First-principles data

Calculations on AuCu2In (P4/mmm) with r2SCAN yield a density of 11.88 g cm⁻³, an average nearest-neighbor distance of 2.751 angstrom, a lattice parameter a of 4.070 angstrom, a cell parameter along the c axis of 3.704 angstrom and a Cu-site bond length averaged over the 12 nearest neighbours of 2.794 angstrom. Calculations on tricobalt nitride (P6322) with PBEsol yield a magnetic moment of 0.62 μB per atom.